Computed values

At the r2SCAN level, Sr(BF$_{4}$)F [C2/c, no. 15] shows a gap slope with pressure of 67.4 meV/GPa, a computed gap slope with log volume of -0.18 eV, a computed least direct gap slope with log volume of -0.18 eV and a hydrostatic bulk modulus of 2.7 GPa.
At the r²SCAN+U+rVV10 level, ferric chloride [P312, no. 149] shows a gap slope with pressure of -46.0 meV/GPa, a computed gap slope with log volume of 0.81 eV, a computed least direct gap slope with log volume of 0.72 eV, a log moment slope with log volume of 0.04 and a hydrostatic bulk modulus of 17.7 GPa.
At the r²SCAN+U level, BaMn$_{3}$Fe$_{3}$O$_{11}$ [Cmcm, no. 63] shows a gap slope with pressure of 8.0 meV/GPa, a computed gap slope with log volume of -1.46 eV, a computed least direct gap slope with log volume of -1.58 eV, a log moment slope with log volume of 0.28 and a hydrostatic bulk modulus of 182 GPa.
At the r2SCAN level, MgSeO4 [Pnma] shows a gap slope with pressure of 36.8 meV/GPa, a computed gap slope with log volume of -2.29 eV, a computed least direct gap slope with log volume of -3.31 eV and a hydrostatic bulk modulus of 62.1 GPa.
According to r²SCAN+rVV10, C$_{7}$H$_{7}$ClCoN$_{2}$O$_{4}$ [C2/c, no. 15] has a gap slope with pressure of -3.3 meV/GPa, a computed gap slope with log volume of 0.08 eV, a computed least direct gap slope with log volume of 0.02 eV, a log moment slope with log volume of -0.01 and a hydrostatic bulk modulus of 23.3 GPa.
At the r²SCAN+U level, Sr2CoNbO6 [Fm-3m] shows a gap slope with pressure of 17.3 meV/GPa, a computed gap slope with log volume of -3.25 eV, a computed least direct gap slope with log volume of -3.31 eV and a hydrostatic bulk modulus of 188 GPa.
At the r2SCAN level, ZnSc2S4 [Fd-3m] shows a gap slope with pressure of -24.9 meV/GPa, a computed gap slope with log volume of 2.05 eV, a computed least direct gap slope with log volume of 2.05 eV and a hydrostatic bulk modulus of 82.3 GPa.
At the r2SCAN level, SrIrF$_{6}$ [C2/m, no. 12] shows a gap slope with pressure of -4.8 meV/GPa, a computed gap slope with log volume of 0.31 eV, a computed least direct gap slope with log volume of 0.31 eV, a log moment slope with log volume of 0.04 and a hydrostatic bulk modulus of 65.4 GPa.